Computed values

| crystal | symmetry | system | theory | result |
|---|---|---|---|---|
| cubic VMnAl2 | F-43m | - | DFT-r2SCAN | hole effective mass (harmonic mean over directions) 0.511 mₑ |
| rhombohedral FrCrSe2(11-20) surface | R-3m | 7.7 Å film | LAK | magnetization M 0.75 μB/atom |